Within r2SCAN, hexagonal CaTa3NbO11 (P6322) is found to have a net magnetic moment of 0.00 μB per atom.